PET-OMat-S (machine-learned potential) predicts that Si5Ge3Sn2 in R3m has a volume of 24.3 Å³/atom.